[HSE06 on r²SCAN geometries] amorphous InGaZnO4 (cooled at 3 K/ps), O atom (bonded to 2 In, 1 Ga and 1 Zn at 1.98 to 2.44 Å), defect-free, quenched sample 4 (remark: such values missed their lab check; a learned potential made the glass): quadrupole coupling C_Q of ¹⁷O = 2.69 MHz